DFT results

RS-DDH predicts that In2Al3As3P2 [R3m] ((0001) plane strained biaxially by +1%, remaining dimensions unchanged) has a computed E_g of 1.93 eV.

PET-OMat-S (machine-learned potential) gives WFe2Ni [P4/mmm] a G_VRH of 120.5 GPa, a VRH-averaged elastic modulus E of 299.9 GPa, an elastic stiffness coefficient c11 of 304.5 GPa, an elastic stiffness coefficient c12 of 149.2 GPa, an elastic stiffness coefficient c13 of 150.1 GPa and an elastic stiffness coefficient c33 of 255.2 GPa.

r²SCAN gives Cu2AlBS4 [I-4] (under biaxial strain of +1.6% in the (001) plane) (remark: without LO-TO splitting) a top zone-centre optical mode of 595 cm⁻¹.

HSE predicts that Li2BaGeSe2S2 [Fmm2] (cell parameters taken from Li2PbGeSe2S2) has a lowest ω_opt(Γ) (< 0 if imaginary) of 70.77 cm⁻¹.